DFT results

Compound, Symmetry, Functional, Result
rhombohedral barium zirconium borate, R-3, r²SCAN, electron DOS effective mass 1.7 m_0; N_C (300 K) 5.3e+19 cm⁻³; energy separation between the two lowest conduction bands 0.40 eV; effective hole mass 3.2 m_0; hole DOS effective mass 3.7 m_0; effective DOS N_v (T = 300 K) 1.8e+20 cm⁻³
Ag2HfF8, P-3m1, r²SCAN, electron DOS effective mass 3.8 m_0; N_C (300 K) 1.9e+20 cm⁻³; energy separation to the next conduction band of the same spin 0.00 eV; effective hole mass 0.62 m_0; hole DOS effective mass 7.5 m_0; effective DOS N_v (T = 300 K) 5.2e+20 cm⁻³
cubic Pb₃RaBr₈, Pm-3m, r2SCAN+rVV10, electron DOS effective mass 0.96 m_0; N_C (300 K) 2.3e+19 cm⁻³; energy separation between the two lowest conduction bands 0.75 eV; effective hole mass 1.4 m_0; hole DOS effective mass 4.8 m_0; effective DOS N_v (T = 300 K) 2.6e+20 cm⁻³
C4H10Cl4NbS2, P21, r2SCAN+rVV10, electron DOS effective mass 9.8 m_0; N_C (300 K) 7.7e+20 cm⁻³; energy separation to the next conduction band of the same spin 0.00 eV; energy separation to the opposite-spin conduction band minimum 0.39 eV; effective hole mass 35 m_0; hole DOS effective mass 14 m_0
monoclinic GaNa₄Br₅, C2/m, r2SCAN+rVV10, electron DOS effective mass 2.2 m_0; N_C (300 K) 8.1e+19 cm⁻³; energy separation between the two lowest conduction bands 0.26 eV; effective hole mass 1.9 m_0; hole DOS effective mass 2.8 m_0; effective DOS N_v (T = 300 K) 1.2e+20 cm⁻³
rhombohedral RuLa₇Cl₁₂, R-3, r2SCAN+rVV10, electron DOS effective mass 8.7 m_0; N_C (300 K) 6.4e+20 cm⁻³; energy separation to the next conduction band of the same spin 0.00 eV; effective hole mass 5.7 m_0; hole DOS effective mass 5.7 m_0; effective DOS N_v (T = 300 K) 3.5e+20 cm⁻³
triclinic C₁₄H₁₅AlBCl₄NO₂, P-1, r2SCAN+rVV10, electron DOS effective mass 10 m_0; N_C (300 K) 8e+20 cm⁻³; energy separation between the two lowest conduction bands 0.11 eV; effective hole mass 8.4 m_0; hole DOS effective mass 5.6 m_0; effective DOS N_v (T = 300 K) 3.3e+20 cm⁻³
Cs2AuBr, P4/mmm, r2SCAN+rVV10, electron DOS effective mass 0.49 m_0; N_C (300 K) 8.5e+18 cm⁻³; energy separation between the two lowest conduction bands 1.50 eV; effective hole mass 0.65 m_0; hole DOS effective mass 0.60 m_0; effective DOS N_v (T = 300 K) 1.2e+19 cm⁻³
hexagonal Nb₂SrBa₃O₉, P6₃/m, r²SCAN, electron DOS effective mass 2.8 m_0; N_C (300 K) 1.2e+20 cm⁻³; energy separation between the two lowest conduction bands 0.00 eV; effective hole mass 11 m_0; hole DOS effective mass 18 m_0; effective DOS N_v (T = 300 K) 1.9e+21 cm⁻³
tetragonal Ce₂CaSe₂F₄, I4/mmm, r²SCAN, electron DOS effective mass 0.96 m_0; N_C (300 K) 2.4e+19 cm⁻³; energy separation to the next conduction band of the same spin 0.15 eV; effective hole mass 4.2 m_0; hole DOS effective mass 4.7 m_0; effective DOS N_v (T = 300 K) 2.5e+20 cm⁻³
orthorhombic NpInCuSe₃, Cmcm, r2SCAN+rVV10, electron DOS effective mass 4.8 m_0; N_C (300 K) 2.6e+20 cm⁻³; energy separation to the next conduction band of the same spin 0.00 eV; effective hole mass 0.76 m_0; hole DOS effective mass 0.79 m_0; effective DOS N_v (T = 300 K) 1.8e+19 cm⁻³
triclinic Mn₃NiLi₃O₈, P-1, r2SCAN+U, electron DOS effective mass 0.78 m_0; N_C (300 K) 1.7e+19 cm⁻³; energy separation to the next conduction band of the same spin 0.62 eV; energy separation to the opposite-spin conduction band minimum 0.83 eV; effective hole mass 1.6 m_0; hole DOS effective mass 1.2 m_0